Simulation summary

1. Ca$_{2}$In$_{2}$O$_{5}$ (I4/mmm): DFT (PBEsol) (remark: without LO-TO splitting) highest zone-center phonon frequency 910 cm⁻¹
2. B2 CoGa (Pm-3m), +1.6% uniaxial strain along [111]: PET-MAD-S 1.6 (machine-learned potential) (remark: without LO-TO splitting) highest zone-center phonon frequency 248 cm⁻¹
3. PbZnTe$_{2}$ (P$\bar{4}$m2): PET-OMat-S (machine-learned potential) (remark: without LO-TO splitting) highest zone-center phonon frequency 147 cm⁻¹
4. AuI (P4$_{2}$/ncm), (001) biaxial strain, ε = +3%: PBE+D3(BJ) (remark: without LO-TO splitting) highest zone-center phonon frequency 200 cm⁻¹
5. WMoSe$_{4}$ (P$\bar{6}$m2), -2.25% axial strain in the [0001] direction: GFN1-xTB (tight binding) (remark: without LO-TO splitting) highest zone-center phonon frequency 306 cm⁻¹
6. WAs$_{2}$ (P6$_{3}$/mmc): MACE-MPA-0 (machine-learned potential) (remark: without LO-TO splitting) highest zone-center phonon frequency 280 cm⁻¹
7. SnWO$_{5}$ (Pm): DFT (PBEsol) (remark: without LO-TO splitting) highest zone-center phonon frequency 876 cm⁻¹
8. Ni3Sb (Pm-3m): r2SCAN meta-GGA (remark: without LO-TO splitting) highest zone-center phonon frequency 249 cm⁻¹